First-principles data

Q: What does r2SCAN+rVV10 give for an unsupported (001) nanosheet comprising 6 cationic layers of orthorhombic Pca21-Hf0.5Zr0.5O2 (polar along c, Hf and Zr ordered in alternate layers, positive face carrying 1 extra NH2⁻ and negative face 1 extra H⁺ per 26 Å²) (remark: the same calculation in HSE06 missed its lab check; sensitive to the arrangement of H; the k-mesh can miss a band edge)?
A: The ionisation energy (from the bulk band edge, polarization's positive face) is 5.53 eV and the ionisation energy (from the bulk band edge, polarization's negative face) is 6.76 eV.

Task: estimate the r2SCAN+rVV10 result for an m-HfO2 (010) slab in vacuum (P21/c, 6 cation layers) (adsorbate density 1 NH3/26 Å² on each face) (remark: not checked against measurements; sensitive to the arrangement of H; the k-mesh can miss a band edge).
Answer: ionisation energy (mean of both faces) 6.28 eV, electron affinity (mean of both faces) 1.92 eV and calculated band gap (counting any surface states) 4.36 eV

Q: What does one-shot HSE06 on r2SCAN+rVV10 orbitals and geometries give for a freestanding ZrO2 membrane with (100) faces and 8 cation layers, derived from the tetragonal P42/nmc polymorph (O exchanged for NH on both surfaces at 1 per 37 Å² each, indexed to lattice parameters 3.6, 3.6 and 5.2 Å) (remark: not checked against measurements; it may have no barrier to the lower form; sensitive to the arrangement of H; only metastable; the k-mesh can miss a band edge)?
A: The ionisation energy (mean of both faces) is 6.55 eV, the electron affinity (mean of both faces) is 1.58 eV and the calculated band gap (counting any surface states) is 4.97 eV.